DFT results

r²SCAN run on Al3 La2 Rh2 (space group C2/m, No. 12) finished: 3p orbital population per Al atom (occupied states) = 2.0, normalized first moment of the occupied Al 3p projected density of states about EF = -2.82 eV
r²SCAN run on Ga1 In1 Sn2 Sr3 (space group Imm2, No. 44) finished: mean Bader atomic volume of strontium = 22.6 Å3, mean Bader atomic volume of indium = 34.6 Å3, mean Bader atomic volume of gallium = 29.6 Å3, mean Bader atomic volume of tin = 47.9 Å3
r²SCAN run on Ca1 Pt5 Si3 (space group Cmcm, No. 63) finished: CIELAB lightness = 75, CIELAB a* = 1, b* = 4, colour coordinate C* (CIELAB) = 4
r²SCAN+rVV10 run on Au1 Ca1 Sc1 Te3 (space group P2_1/m, No. 11) finished: conduction-band effective mass = 0.40 m0